r2SCAN+rVV10 on rescaled rev-vdW-DF2 geometries gives one W atom filling a single Ti vacancy 5.1 Å beneath the Si/Ti-terminated (210) facet of TiSi (axis convention b < c < a) (remark: the same calculation in rev-vdW-DF2 missed its lab check on pure metals) a formation energy of substitutional W on the Ti site (referenced to the elemental solids) of 1.45 eV. rev-vdW-DF2 predicts that Pt in place of one Si atom in the top plane of the Si-terminated C49-TiSi2(021) surface (axes a < c < b) (remark: this method missed its lab check on pure metals; the real surface would probably be partly covered by its own adatoms) has a formation energy of substitutional Pt on the Si site (referenced to the elemental solids) of -0.02 eV and a segregation energy E<sub>seg</sub> with respect to the same type of site at a depth of 5.4 Å (negative if this site is favoured) of -0.41 eV. rev-vdW-DF2 gives a substitutional Zn atom in the top layer of Ru(10-11) (remark: this method missed its lab check on pure metals) a formation energy of substitutional Zn on the Ru site (referenced to the elemental solids) of -0.93 eV and a segregation energy E<sub>seg</sub> with respect to the same type of site at a depth of 4.4 Å (negative if this site is favoured) of -1.43 eV. BEEF-vdW on rescaled rev-vdW-DF2 geometries gives Pd substituting for one Ni atom at a depth of 3.3 Å in Ni/Si-terminated NiSi(010) (lattice parameters b < a < c) (remark: the same calculation in rev-vdW-DF2 missed its lab check on pure metals) a Pd-for-Ni substitutional energy E<sub>subst</sub> (reference states: pure solid Pd, pure ferromagnetic solid Ni) of 0.32 eV and a segregation energy E<sub>seg</sub> with respect to the same type of site at a depth of 5.0 Å (negative if this site is favoured) of -0.01 eV. rev-vdW-DF2 gives one Sb_Ti substitutional defect at 2.2 Å depth under the TiN(100) surface (remark: this method missed its lab check on pure metals; run without spin, though it may be magnetic) a substitutional impurity formation energy (μ_Sb set by gaseous SbH<sub>3</sub> minus 3/2 H<sub>2</sub>, μ_Ti by bulk solid Ti) of 7.02 eV and a segregation energy E<sub>seg</sub> with respect to the same type of site at a depth of 4.2 Å (negative if this site is favoured) of 0.27 eV. BEEF-vdW on rescaled rev-vdW-DF2 geometries predicts that a single H_Al defect in the first atomic layer of RhAl(110) (Al/Rh termination) (H at the side of the vacancy, vacancy formation included) (remark: the same calculation in rev-vdW-DF2 missed its lab check on pure metals) has a defect formation energy of substitutional H at Al site, referenced to gaseous ½ H<sub>2</sub> and elemental solid Al of 2.38 eV and a segregation energy E<sub>seg</sub> with respect to the same type of site at a depth of 4.3 Å (negative if this site is favoured) of -0.55 eV. BEEF-vdW on rescaled rev-vdW-DF2 geometries predicts that Ir substituting for one Al atom at a depth of 4.1 Å in Al/Co-terminated CoAl(110) (remark: the same calculation in rev-vdW-DF2 missed its lab check on pure metals) has a formation energy of substitutional Ir on the Al site (referenced to the elemental solids) of 2.30 eV. RPBE on r2SCAN geometries gives Re on Ta's site in amorphous Ta75Si25 (mean over sites) (remark: not checked against measurements; a learned potential made the glass) a formation energy of the substitutional atom, bulk Re and Ta references of -0.38 eV. BEEF-vdW on rescaled rev-vdW-DF2 geometries gives one Zr atom filling a single Si vacancy 1.9 Å beneath the Co/Si-terminated (110) facet of CoSi<sub>2</sub> (remark: the same calculation in rev-vdW-DF2 missed its lab check on pure metals) a formation energy of substitutional Zr on the Si site (referenced to the elemental solids) of 0.31 eV and a segregation energy E<sub>seg</sub> with respect to the same type of site at a depth of 3.8 Å (negative if this site is favoured) of -0.15 eV. BEEF-vdW on rescaled rev-vdW-DF2 geometries predicts that substitutional H at a lattice site 4.0 Å below the ferromagnetic Co(0001) surface (H at the side of the vacancy, vacancy formation included) (remark: the same calculation in rev-vdW-DF2 missed its lab check on pure metals) has a H-for-Co substitution energy vs. ½ H<sub>2</sub>(g) and ferromagnetic bulk Co of 2.01 eV. r2SCAN+rVV10 on rescaled rev-vdW-DF2 geometries gives Ir-substituted TaSi<sub>2</sub>(10-12) (Si-terminated, one Si → Ir, site depth 1.9 Å) (remark: the same calculation in rev-vdW-DF2 missed its lab check on pure metals) a formation energy of substitutional Ir on the Si site (referenced to the elemental solids) of 0.79 eV and a segregation energy E<sub>seg</sub> with respect to the same type of site at a depth of 4.2 Å (negative if this site is favoured) of -0.55 eV. DFT-r2SCAN gives substitutional W on the Mo site in amorphous Mo<sub>2</sub>C (averaged over sites) (remark: not checked against measurements; a learned potential made the glass) a formation energy of the substitutional atom, bulk W and Mo references of 0.19 eV. DFT-r2SCAN gives substitutional Y on the Zr site in amorphous ZrB<sub>2</sub> (averaged over sites) (remark: not checked against measurements; a learned potential made the glass) a formation energy of the substitutional atom, bulk Y and Zr references of 0.78 eV. rev-vdW-DF2 gives Ir in place of one Si atom 2.5 Å below the Si-terminated tetragonal WSi2(112) surface (remark: this method missed its lab check on pure metals) a formation energy of substitutional Ir on the Si site (referenced to the elemental solids) of 1.56 eV and a segregation energy E<sub>seg</sub> with respect to the same type of site at a depth of 4.4 Å (negative if this site is favoured) of -0.73 eV. rev-vdW-DF2 gives the tetragonal MoSi<sub>2</sub>(110) surface (Mo/Si-terminated) containing one I-on-Si point defect at a depth of 2.3 Å (remark: this method missed its lab check on pure metals) a reaction energy for substituting I for Si, consuming HI(g) and yielding ½ H<sub>2</sub>(g) and Si(s) of 3.85 eV and a segregation energy E<sub>seg</sub> with respect to the same type of site at a depth of 4.5 Å (negative if this site is favoured) of -0.41 eV. PBEsol on r2SCAN geometries predicts that substitutional Ag on the Ni site in amorphous Ni<sub>50</sub>Ta<sub>50</sub> (averaged over sites) (remark: not checked against measurements; a learned potential made the glass; only 2 sites gave a value) has a formation energy of the substitutional atom, bulk Ag and Ni references of 1.67 eV.